Simulation summary

Formula	System	Functional	Remark	Electronic adsorption energy ΔE_ads, exothermic negative [eV]
AlMe2(OiPr) adsorbed on α-quartz SiO2(0001) with 9.7 geminal silanols per nm²	non-dissociative adsorption, θ = 0.70 nm⁻²	HSE06-D3//r2SCAN+rVV10	the same calculation in r2SCAN+rVV10 missed its lab check; counts from the monomer, though the vapour can be largely dimers	-1.55